Q: What does PBEsol on rescaled r2SCAN geometries give for an isolated 1.11 nm thick (10-11) slab of hexagonal Ti (titanium) (space group P63/mmc) (10 atomic layers, both faces Ti-terminated and cut 0.37 Å above the next layer) (remark: this method missed its lab check on elements' work functions)?
A: The work function is 4.19 eV.

Task: estimate the HSE06 result for the point defect Co_Si in sinoite (disilicon dinitride oxide) (charge -2, spin 3/2, about C1 symmetry, nucleus: N with 2 Si at 1.64 to 1.65 Å and 1 Co at 1.95 Å, 1.95 Å from the atom with the most spin).
Answer: principal ¹⁴N hyperfine value (smallest in size) 2.54 MHz, principal ¹⁴N hyperfine value (middle in size) 3.22 MHz, principal ¹⁴N hyperfine value (largest in size) 5.29 MHz and core-polarization part of the isotropic ¹⁴N hyperfine coupling -0.61 MHz

Task: estimate the HSE06 result for Si on B's site next to a vacancy of N in BN (space group F-43m) (in its lowest form at each charge) (remark: not checked against measurements).
Answer: change in formation energy at a hydrostatic volume change of -1.5% (charge +2, Fermi level at the valence band top) 190 meV, change in formation energy at a hydrostatic volume change of +1.5% (charge +2, Fermi level at the valence band top) -193 meV, change in formation energy at -2% biaxial strain in the (001) plane in the most favourable orientation (charge +2, Fermi level at the valence band top) 566 meV, change in formation energy at +2% biaxial strain in the (001) plane in the most favourable orientation (charge +2, Fermi level at the valence band top) -72 meV, change in formation energy at -1% strain under uniaxial stress along [110] in the most favourable orientation (charge +2, Fermi level at the valence band top) 150 meV and change in formation energy at +1% strain under uniaxial stress along [110] in the most favourable orientation (charge +2, Fermi level at the valence band top) -61 meV

Task: estimate the LAK on r2SCAN geometries result for an O atom (bonded to 1 Ga and 3 Zn; 3.16 Å from the defect) at interstitial H (charge +1; as a hydroxyl; nearest metals Zn at 2.5 Å, Ga at 2.5 Å, Ga at 2.5 Å, Ga at 2.6 Å and Zn at 2.8 Å) in amorphous Ga-Zn oxide (Ga:Zn = 1:1) (remark: such values missed their lab check; a learned potential made the glass; includes a lasting rearrangement of the glass; the sign means little, as η is near 1).
Answer: quadrupole coupling C_Q of ¹⁷O -3.20 MHz